Formula; Symmetry; System; Theory; Remark; Result
Nb₃Zn₂In; P4/mmm; in the Hf₃Zn₂In lattice; r2SCAN meta-GGA; -; density of states within about 0.2 eV of the Fermi level 0.514 states/eV per atom
Ti₃PbB; Pm3̄m; in the Ti₃GaB lattice; r2SCAN meta-GGA; without LO-TO splitting; highest zone-center phonon 715 cm⁻¹